{"compound": "tetragonal ordered Cd₀.₆Hg₀.₄S₀.₆Te₀.₄", "space_group": "I4̄m2", "system": "uniaxial [001] strain of +2.4%, laterally clamped", "method": "SevenNet-0 (machine-learned potential)", "E_strain [meV/atom]": 2.934, "uniaxial stress σ (positive in tension) [GPa]": 1.283}
{"compound": "NbAg2", "space_group": "P6/mmm", "system": "+3.38% shear strain between [0001] and [1-100]", "method": "PET-MAD-S 1.6 (machine-learned potential)", "E_strain [meV/atom]": 1.419, "shear component of the stress tensor [GPa]": 0.757}
{"compound": "Zr3Ni4Si3Ge", "space_group": "Imm2", "system": "-3% biaxial strain in the (001) plane", "method": "MACE-MPA-0 (machine-learned potential)", "E_strain [meV/atom]": 27.19, "mean in-plane stress σ∥ (positive = tensile) [GPa]": -10.21}
{"compound": "orthorhombic TiNb₂", "space_group": "Cmcm", "system": "(100) in-plane biaxial strain of -1%", "method": "SevenNet-l3i5 (machine-learned potential)", "E_strain [meV/atom]": 1.174, "mean in-plane stress σ∥ (positive = tensile) [GPa]": -1.062}
{"compound": "rhombohedral TiAlO₃", "space_group": "R3̄", "system": "(0001) in-plane biaxial strain of +0.5%", "method": "MACE-MPA-0 (machine-learned potential)", "E_strain [meV/atom]": 0.590, "mean in-plane stress σ∥ (positive = tensile) [GPa]": 1.928}
{"compound": "tetragonal LiAg₂TaSe₄", "space_group": "I4̄", "system": "-3% [100] uniaxial strain", "method": "PBEsol", "E_strain [meV/atom]": 1.700, "uniaxial stress σ (positive in tension) [GPa]": -0.690}
{"compound": "triclinic ordered Cs₂Tl₂Te₂Se₀.₅S₀.₅", "space_group": "P1̄", "system": "(001) in-plane biaxial strain of -0.75%", "method": "PET-OMat-S+D3(BJ) (machine-learned potential)", "E_strain [meV/atom]": 0.195, "mean in-plane stress σ∥ (positive = tensile) [GPa]": -0.096}
{"compound": "hexagonal Sc₃O", "space_group": "P6₃22", "system": "(0001) biaxial strain, ε∥ = +1.5%, ε⊥ = 0", "method": "PET-OMAD-S (machine-learned potential)", "E_strain [meV/atom]": 4.703, "mean in-plane stress σ∥ (positive = tensile) [GPa]": 2.863}
{"compound": "monoclinic ordered Hg₀.₅Zn₀.₅Se", "space_group": "Cm", "system": "+0.75% [112̄0] uniaxial strain", "method": "Stillinger-Weber (force field)", "E_strain [meV/atom]": 0.312, "uniaxial stress σ (positive in tension) [GPa]": 0.531}
{"compound": "KRuO3", "space_group": "R-3", "system": "+3% biaxial strain in the (0001) plane", "method": "MACE-MPA-0 (machine-learned potential)", "E_strain [meV/atom]": 18.34, "mean in-plane stress σ∥ (positive = tensile) [GPa]": 6.302}
{"compound": "chalcopyrite magnesium silicon nitride", "system": "(001) biaxial strain, ε∥ = +2.4%, ε⊥ = 0", "method": "PBEsol", "E_strain [meV/atom]": 14.52, "mean in-plane stress σ∥ (positive = tensile) [GPa]": 8.867}
{"compound": "cubic KYbBr₃", "space_group": "Pm3̄m", "system": "(111) biaxial strain, ε∥ = +1.5%, ε⊥ = 0", "method": "r²SCAN", "remark": "4f levels left out", "E_strain [meV/atom]": 2.519, "mean in-plane stress σ∥ (positive = tensile) [GPa]": 0.785}
{"compound": "α-titanium", "system": "(112̄0) biaxial strain, ε∥ = +1%, ε⊥ = 0", "method": "PET-OMat-S (machine-learned potential)", "E_strain [meV/atom]": 3.298, "mean in-plane stress σ∥ (positive = tensile) [GPa]": 2.601}
{"compound": "hexagonal lanthanum oxide", "system": "[112̄0]–[11̄00] shear strain: +3.6%", "method": "PET-MAD-S 1.6 (machine-learned potential)", "E_strain [meV/atom]": 2.325, "shear component of the stress tensor [GPa]": 1.268}
{"compound": "orthorhombic scandium(III) sulfide (Sc₂S₃)", "space_group": "Fddd", "system": "(001) in-plane biaxial strain of +1.2%", "method": "SevenNet-l3i5 (machine-learned potential)", "E_strain [meV/atom]": 2.065, "mean in-plane stress σ∥ (positive = tensile) [GPa]": 1.259}
{"compound": "monoclinic Cd₂SnSe₃S", "space_group": "Cm", "system": "+3.6% [001] uniaxial strain", "method": "PET-MAD-S 1.6 (machine-learned potential)", "E_strain [meV/atom]": 4.498, "uniaxial stress σ (positive in tension) [GPa]": 1.424}
{"compound": "rhombohedral ordered Mg₀.₅Zn₀.₅La₂Ag", "space_group": "R3̄m", "system": "+0.5% [0001] uniaxial strain", "method": "PET-OMat-S (machine-learned potential)", "E_strain [meV/atom]": 0.144, "uniaxial stress σ (positive in tension) [GPa]": 0.317}
{"compound": "Sn3SeTe2", "space_group": "C2/c", "system": "-0.8% biaxial strain in the (001) plane", "method": "SOGGA", "E_strain [meV/atom]": 0.808, "mean in-plane stress σ∥ (positive = tensile) [GPa]": -0.551}
{"compound": "tetragonal iron trigallide (FeGa₃)", "space_group": "P4₂/mnm", "system": "-1.5% [100] uniaxial strain", "method": "MACE-MPA-0+D3(BJ) (machine-learned potential)", "E_strain [meV/atom]": 1.424, "uniaxial stress σ (positive in tension) [GPa]": -1.960}
{"compound": "zircon-type gadolinium vanadate", "system": "-1.6% [001] uniaxial strain", "method": "MACE-MPA-0+D3(BJ) (machine-learned potential)", "E_strain [meV/atom]": 2.849, "uniaxial stress σ (positive in tension) [GPa]": -4.079}
{"compound": "cubic TiS2", "space_group": "Fd-3m", "system": "+3.38% shear strain between [001] and [110]", "method": "rSCAN", "E_strain [meV/atom]": 3.004, "shear component of the stress tensor [GPa]": 1.474}
{"compound": "orthorhombic Mg₂ZnAs₂", "space_group": "Ibam", "system": "uniaxial [001] strain of +3%, laterally clamped", "method": "PBEsol", "E_strain [meV/atom]": 4.295, "uniaxial stress σ (positive in tension) [GPa]": 2.319}
{"compound": "monoclinic CoPtAl₂", "space_group": "P2₁", "system": "-0.75% [100] uniaxial strain", "method": "HSE06", "remark": "doubtful", "E_strain [meV/atom]": 0.596, "uniaxial stress σ (positive in tension) [GPa]": -1.849}
{"compound": "monoclinic TaNbN", "space_group": "Cm", "system": "(001) in-plane biaxial strain of -1.5%", "method": "PET-OMAD-S (machine-learned potential)", "E_strain [meV/atom]": 6.809, "mean in-plane stress σ∥ (positive = tensile) [GPa]": -5.646}
{"compound": "trigonal In₂Al₄P₃Sb₃", "space_group": "P3m1", "system": "(0001) in-plane biaxial strain of -1%", "method": "SG4", "E_strain [meV/atom]": 1.911, "mean in-plane stress σ∥ (positive = tensile) [GPa]": -1.165}
{"compound": "V3Co", "space_group": "Pm-3n", "system": "-3% uniaxial strain along [001], other dimensions held", "method": "PET-OMAD-S (machine-learned potential)", "E_strain [meV/atom]": 13.27, "uniaxial stress σ (positive in tension) [GPa]": -12.23}
{"compound": "orthorhombic Ta₃Rh₅", "space_group": "Cmmm", "system": "(010) biaxial strain, ε∥ = +2.4%, ε⊥ = 0", "method": "r²SCAN", "remark": "doubtful", "E_strain [meV/atom]": 30.08}
{"compound": "BeO", "space_group": "P42/mnm", "system": "-3% uniaxial strain along [100], other dimensions held", "method": "MACE-MPA-0 (machine-learned potential)", "E_strain [meV/atom]": 7.359, "uniaxial stress σ (positive in tension) [GPa]": -11.19}
{"compound": "In4GaP3As2", "space_group": "Imm2", "system": "+2% biaxial strain in the (001) plane, other dimensions held", "method": "r²SCAN", "E_strain [meV/atom]": 8.840, "mean in-plane stress σ∥ (positive = tensile) [GPa]": 2.698}
{"compound": "cubic NaBaTiBiO₆", "space_group": "F4̄3m", "system": "(001) in-plane biaxial strain of -0.5%", "method": "SevenNet-0+D3(BJ) (machine-learned potential)", "E_strain [meV/atom]": 0.641, "mean in-plane stress σ∥ (positive = tensile) [GPa]": -1.533}
{"compound": "monoclinic ordered Sn₀.₂Ge₀.₈Te", "space_group": "Cm", "system": "uniaxial [100] strain of +2%, laterally clamped", "method": "CHGNet 0.3.0 (machine-learned potential)", "remark": "doubtful", "E_strain [meV/atom]": 1.223, "uniaxial stress σ (positive in tension) [GPa]": 0.498}
{"compound": "Cu2CdGeTe4", "space_group": "I-42m", "system": "+1.2% biaxial strain in the (001) plane", "method": "PET-OMAD-S (machine-learned potential)", "E_strain [meV/atom]": 1.353, "mean in-plane stress σ∥ (positive = tensile) [GPa]": 0.644}